## MnCo (space group Pmma), (100) surface, 9.7 Å film
DFT (PBEsol) results
⟨d_NN⟩: 2.336 Å
z_max − z_min of the slab's atomic positions: 7.683 Å
shortest interatomic contact: 2.293 Å

## Cu2GeS3 (space group Cmc21)
HSE06 hybrid DFT results
lattice parameter a: 11.19 Å
b: 6.498 Å
c: 6.166 Å
ρ_calc: 4.386 g/cm^3
⟨d_NN⟩: 2.244 Å
shortest interatomic contact: 2.187 Å
observed: Cu2GeS3 (high-temperature, F-43m): density 4.45 g/cm³

## FeRhCoGa (space group F-43m), (110) face, 6.2 Å film
r2SCAN meta-GGA results
⟨d_NN⟩: 2.488 Å
z_max − z_min of the slab's atomic positions: 4.388 Å
shortest interatomic contact: 2.439 Å

## Ru4Ir5 (space group I4/mmm), (100) face, 8.1 Å film
HSE06 hybrid DFT results
N(E) within ~0.2 eV of E_F: 0.805 states/eV per atom

## UBN (space group Cmcm), (100) face, 5.3 Å film
PBEsol+SOC results
work function: 3.5 eV

## ordered Hf3Co2Si0.5Ge2.5 (space group Cm)
DFT (PBEsol) results
E_f: -0.8 eV atom⁻¹

## LaCo2Zn5, (010)-cut slab, about 7 Å thick (on the ordered crystal's own axes)
HSE06 hybrid DFT results
remark: doubtful
N(E) within ~0.2 eV of E_F: 0.365 states/eV per atom

## Pb3SrO4 (space group Cmmm)
DFT (PBEsol) results
incompressibility: 98 GPa

## Pt2NiAl3 (space group R3m), In substituting for Al (site 1 of 3), 1 in 12
LAK results
N(E) within ~0.4 eV of E_F: 0.484 states/eV per atom

## Y8Au4MgInGa2 (space group P2/m)
N12 results
remark: doubtful: it includes the strain energy of another functional's geometry
E_f: -0.6 eV atom⁻¹

## Pb2CdTe3 (space group P-3m1), (10-10) surface, 11.6 Å film
HSE06 hybrid DFT results
IP: 5.1 eV

## TaSn4S6Se4 (space group P3m1), Bi substituting for Sn (site 2 of 4), 1 in 12
r2SCAN meta-GGA results
remark: doubtful: it includes the strain energy of another functional's geometry
energy of substitution: 1.3 eV

## LuTlPo2 (space group R-3m), (11-20) face, 13.2 Å film
r2SCAN meta-GGA results
electron affinity: 3.2 eV

## ScRh2Si (space group I4/mmm), Sc_Rh×, 32-atom cell, from the pure elements
MACE-MPA-0 (machine-learned potential) results
remark: doubtful: it relaxed to a cell whose proportions differ from the given one's by over 8%
ΔE_f: 1.5 eV

## MnFe2Ni (space group P-6m2), V_Mn×, 36-atom cell, from the pure elements
SevenNet-l3i5 (machine-learned potential) results
ΔE_f: 1.4 eV

## inverse perovskite Ba3PbO (space group Pm-3m)
SevenNet-0 (machine-learned potential) results
polycrystalline longitudinal elastic wave velocity v_l: 3.259 km/s
isotropic aggregate V_S: 1.605 km/s
Debye temperature from elastic wave velocities: 165.2 K

## MgScCrS4 (space group Imma)
DFT (PBEsol) results
computed largest spacing between adjacent energy levels near the Fermi level: 0.665 eV
computed E_gap (HOMO-LUMO): 0.665 eV

## double perovskite Sr2AlTaO6 (space group Fm-3m)
DD-RSH-CAM results
computed largest spacing between adjacent energy levels near the Fermi level: 6.700 eV
computed E_gap (HOMO-LUMO): 6.700 eV

## Sr2OTe (space group Cmcm)
r²SCAN0 results
computed energy band gap: 3.2 eV

## BaPd2Ag4 (space group I4/mmm), (100) face, 10.5 Å film
SevenNet-l3i5 (machine-learned potential) results
surface formation energy: 0.7 J m-2

## ZrSiP2 (space group Pm)
HSE06 hybrid DFT results
N(E) within ~0.4 eV of E_F: 0.049 states/eV per atom
modulus of rigidity (Hill average): 93.67 GPa
Young's modulus (Voigt–Reuss–Hill average): 225.3 GPa
ν (Hill average): 0.203

## Bi2O2Te (space group I4/mmm), Sn_Bi, 1 in 10
vdW-DF2 results
remark: doubtful: it includes the strain energy of another functional's geometry
energy of substitution: -0.3 eV

## BaPdTe (space group I41md)
PET-OMat-S (machine-learned potential) results
C44: 17.30 GPa
ν (Hill average): 0.328
polycrystalline longitudinal elastic wave velocity v_l: 3.387 km/s
isotropic aggregate V_S: 1.712 km/s
Debye temperature from elastic wave velocities: 183.5 K

## Pd3Al (space group I4/mcm), (101) face, 4.4 Å film
r2SCAN meta-GGA results
work function: 5.0 eV